{"compound": "double hexagonal close-packed FeH(11-20) slab", "system": "5.2 Å film", "method": "HISS", "magnetic moment [μB per atom]": 1.48}
{"compound": "LiYbO2", "system": "slab model of the (001) surface, about 7 Å thick, with Er for the outermost Yb", "method": "r²SCAN", "remark": "doubtful: the cell isn't fully relaxed; 4f moments left out", "magnetic moment [μB per atom]": 0.50}